Calculated properties

| Crystal | Space group | Case | measured | Theory | Remark | Result |
|---|---|---|---|---|---|---|
| rhombohedral MnHfF<sub>6</sub> | R-3 | - | - | r²SCAN | - | maximum atom-resolved spin moment 4.447 μB |
| cubic cuprous nitride | - | point defect Cr<sub>Cu</sub>, doped with 8.33% chromium | - | HSE | doubtful: differences from other cells or methods may come from unequal k-meshes, smearings or other settings | maximum atom-resolved spin moment 3.969 μB |
| orthorhombic FrTl<sub>3</sub>I<sub>4</sub> | Cmmm | point defect Tl<sub>I</sub><sup>×</sup> (next to 1 Fr and 5 Tl), 32 atoms per supercell | - | BEEF-vdW | doubtful: differences from other cells or methods may come from unequal k-meshes, smearings or other settings | maximum atom-resolved spin moment 0.261 μB |
| tetragonal TlCuMnSe<sub>2</sub> | I-4m2 | - | - | DFT-LDA | not the ground state | maximum atom-resolved spin moment 4.187 μB |
| tetragonal NiBi<sub>2</sub>O<sub>6</sub>(001) surface | P4<sub>2</sub>/mnm | d<sub>slab</sub> = 19.5 Å | - | GGA-PBEsol | doubtful | maximum atom-resolved spin moment 0.793 μB |
| rhombohedral FeCuO<sub>3</sub> | R-3 | - | - | r2SCAN-L | not the ground state | maximum atom-resolved spin moment 1.782 μB |
| TiVO4 | C2/m | - | - | PBEsol+SOC | - | maximum atom-resolved spin moment 0.891 μB; maximum on-site orbital magnetic moment (absolute value) 0.017 μB |
| monoclinic Ba<sub>2</sub>CuP<sub>2</sub>O<sub>8</sub> | C2/m | - | - | HSE | not the ground state | maximum atom-resolved spin moment 0.771 μB |
| KGeVCl6 | P312 | (11-20) surface, 13.0 Å film | - | TASK | - | maximum atom-resolved spin moment 2.068 μB |
| scheelite-type dysprosium orthovanadate(001) surface | - | d<sub>slab</sub> = 5.6 Å | - | GGA-PBEsol | - | maximum atom-resolved spin moment 4.808 μB |
| orthorhombic dicalcium manganate (Ca<sub>2</sub>MnO<sub>4</sub>) | Cmce | - | Ca2MnO4 (K2NiF4 type): ordered moment 2 μB (for Mn, neutron diffraction) | PBEsol+U | not the ground state | maximum atom-resolved spin moment 2.821 μB |
| cubic CaCu<sub>3</sub>Sn<sub>4</sub>O<sub>12</sub> | Im-3 | - | - | r²SCAN | - | maximum atom-resolved spin moment 0.675 μB |